Simulation summary

Within r²SCAN+rVV10, the magnesium selenide MgSe$_{2}$ in P6$_{3}$/mmc is found to have a CBM effective mass of 0.15 m_e.
the rubidium strontium zinc selenide Rb$_{2}$SrZn$_{2}$Se$_{4}$ in C2/m was studied in r²SCAN+rVV10, where its CBM effective mass equals 0.25 m_e.
LiAlSeS in Cc was studied in r2SCAN, where its CBM effective mass equals 0.42 m_e.
MgScO(BO$_{3}$) in Pnma was studied in r2SCAN, where its CBM effective mass equals 2.50 m_e.
BaGe4O9 in P321 was studied in r2SCAN, where its CBM effective mass equals 0.39 m_e.
Within r2SCAN, GdIrZn4 in F-43m is found to have a CBM effective mass of 1.20 m_e.
the thallium strontium actinium sulfide TlSr$_{2}$AcS$_{4}$ in P2/m was studied in r²SCAN+rVV10, where its CBM effective mass equals 0.54 m_e.
Within r²SCAN+rVV10, TlPb2PuBr8 in P2/m is found to have a CBM effective mass of 13.00 m_e.
Within r²SCAN+rVV10, Rb$_{3}$Ti$_{3}$P$_{7}$S$_{25}$ in P6$_{3}$ is found to have a CBM effective mass of 5.90 m_e.
LiTl$_{2}$PSe$_{4}$ in I-4 was studied in r²SCAN+rVV10, where its CBM effective mass equals 0.88 m_e.
Within r²SCAN+rVV10, C$_{20}$H$_{18}$Cl$_{4}$N$_{8}$Pd$_{2}$ in P-1 is found to have a CBM effective mass of 13.00 m_e.
the calcium niobium fluoride CaNb$_{2}$F$_{12}$ in C2 was studied in r²SCAN+rVV10, where its CBM effective mass equals 27.00 m_e.